monoclinic HfO₂ [P2₁/c, no. 14], aluminum–yttrium defect pair (Al_Hf–Y_Hf), charge -1, spin 1/2, about C1 symmetry, nucleus: O with 1 Al at 1.88 Å, 1 Hf at 2.14 Å and 1 Y at 2.53 Å, with the most spin | r2SCAN on HSE06 geometries (remark: this charge is never the stable one; in a test radical the isotropic part was over 25% off the all-electron value) | isotropic ¹⁷O hyperfine coupling a -82.8 MHz | axial ¹⁷O hyperfine coupling b (A∥ = a + 2b) -80.6 MHz
monoclinic ZrO2 [P21/c], Ir on Zr's site, charge +2, spin 3/2, about C1 symmetry, nucleus: O with 1 Ir at 1.98 Å and 3 Zr at 2.23 to 2.42 Å, 1.98 Å from the atom with the most spin | HSE06 | isotropic ¹⁷O hyperfine coupling a -4.44 MHz | axial ¹⁷O hyperfine coupling b (A∥ = a + 2b) 4.42 MHz | quadrupole coupling eQVzz/h of ¹⁷O -4.96 MHz | field-gradient asymmetry η 0.13 | net spin on the atom (in its Voronoi cell) 0.136 electrons | net s spin on the atom (in its PAW sphere) 0.002 electrons